DFT results

Calculations on a vacancy of Si next to interstitial Cl in diamond cubic Si [Fd-3m] (in its lowest form at each charge) with r2SCAN (remark: the spin is unsure) yield a relaxation volume (charge +1, Fermi level at the valence band top) of 10.6 Å³, a relaxation volume (charge +1, Fermi level at the conduction band bottom) of 7.8 Å³, a slope of the formation energy with tensile biaxial strain in the (001) plane (charge +1, Fermi level at the valence band top, minimum over orientations) of -104 meV/%, a slope of the formation energy with tensile biaxial strain in the (001) plane (charge +1, Fermi level at the valence band top, maximum over orientations) of -36 meV/%, a slope of the formation energy with tensile strain under uniaxial stress along [110] (charge +1, Fermi level at the valence band top, minimum over orientations) of -49 meV/% and a slope of the formation energy with tensile strain under uniaxial stress along [110] (charge +1, Fermi level at the valence band top, maximum over orientations) of 4 meV/%.
With r2SCAN, we obtain for O2 as a molecular interstitial in a low-density model of amorphous InGaZnO4 at 5.24 g/cm³ (charge state 0, triplet O2, neither O atom bonded to a metal) (remark: a learned potential made the glass) a O-O bond length of 1.205 Å, a highest harmonic wavenumber of the defect's atoms, with the host held of 1604 cm-1 and a mean Bader charge of that O of -0.03 e.
Calculations on a Fe interstitial defect in beta-Si3N4 (total spin moment of 2 μB in the 0 charge state and 3 μB in the -1 charge state, with a metastable structure in the 0 charge state) with HISS (remark: a lower electronic state was found; other motions may carry the capture; such barriers missed their lab check, and real ones can be far lower) yield a Marcus capture barrier (electron capture at charge 0) of 1.30 eV.
With r2SCAN, we obtain for wurtzite ZnO doped with 16.7% Mg on the cation sites ((0001) thin film under -1% biaxial strain, one quasirandom Zn40Mg8O48 supercell) (remark: not checked against measurements) a longitudinal sound speed along c at open circuit of 6.86 km/s.
With optB88-vdW//rev-vdW-DF2, we obtain for the dissociation of adsorbed SiHI2 into adsorbed SiI2 and H on Mo(111) (remark: not checked against measurements) a reaction energy (each species adsorbed separately) of -0.42 eV.
With LAK on r²SCAN geometries, we obtain for a Ga atom (bonded to 4 O at 1.82 to 1.88 Å) (the 2nd highest in coupling of 3 such) in amorphous indium-gallium oxide (1:5 In:Ga) (no defects, quench #1) (remark: such values missed their lab check; a learned potential made the glass) a quadrupole coupling C_Q of ⁷¹Ga of -13.5 MHz.
With r²SCAN + dilute-defect thermodynamics with r²SCAN vibrations, we obtain for Mo vacancy in Mo3Si [Pm-3n] (remark: this method missed its lab check on diffusion in compounds) a log10 of the equilibrium concentration per lattice site at 400 °C (stoichiometric crystal) of -14.4, a log10 of the equilibrium concentration per lattice site at 400 °C (0.2 at.% excess Mo) of -16.9 and a log10 of the equilibrium concentration per lattice site at 400 °C (0.2 at.% excess Si) of -12.0.
Calculations on wurtzite AlN with Mg on 2.08% of the cation sites and O on 2.08% of the anion sites (stress-free, one quasi-random Al47MgN47O cell, single domain) with HSE06 (remark: not checked against measurements) yield a piezoelectric constant e33 of 1.55 C/m², a piezoelectric constant e31 of -0.61 C/m², a piezoelectric constant e15 of -0.33 C/m² and a piezoelectric constant e31,f of a clamped film of -1.07 C/m².
With PBEsol + Boltzmann transport with a constant relaxation time, we obtain for La5Pb3P (lanthanum lead phosphide) [P63/mcm, no. 193] (r2SCAN-relaxed structure) (remark: the same calculation in r2SCAN missed its lab check on Hall coefficients for a constant mean free path; its Fermi surface is small, so slight doping could change this greatly; the mean Hall coefficient's sign depends on the scattering that is assumed) an ordinary weak-field Hall coefficient at 295 K (negative if electron-like) (field along a) of 9.58 ×10⁻¹⁰ m³/C, an ordinary weak-field Hall coefficient at 295 K (negative if electron-like) (field along c) of -258 ×10⁻¹⁰ m³/C and an ordinary weak-field Hall coefficient at 295 K (negative if electron-like) (averaged over directions) of -79.5 ×10⁻¹⁰ m³/C.
With ωB97M-V/C-PCM//B3LYP-D4, we obtain for Ge-Ge bond scission by HF(aq) in Ge(GeH3)(SiH3)(OH)-GeH3 (a molecular model of SiGe) (extra explicit waters: 3, etchant: 1 M, mechanism: direct (no adduct), path: alternative to the lowest found) (remark: this method missed its lab check; rough, as a constrained structure stands in for a saddle; ωB97M-V's barriers for Ge and SiGe are far above those from measured etch rates) a Gibbs energy barrier at 25 °C (largest rise from the reactants or any minimum reached first) of 150.9 kJ/mol.
Calculations on an extra In atom in amorphous SiO2 of low density (charge +1, mean over cells' lowest sites) with r2SCAN (remark: the glass is a bond-switching model) yield a Bader charge of In of 0.93 e and a net spin moment of 0 μB.
Calculations on interstitial hydrogen in amorphous indium gallium oxide (In:Ga = 1:1) (N = 180 atoms, sample 2) with HISS + transition-state theory with r²SCAN prefactors (remark: a learned potential made the glass; the activation energy is too high, to judge by measurements) yield an activation energy of the defect's diffusivity (charge +1, 100 to 400 °C) of 1.35 eV and a log10 of the diffusivity's Arrhenius prefactor in cm²/s (charge +1, 100 to 400 °C) of -1.3.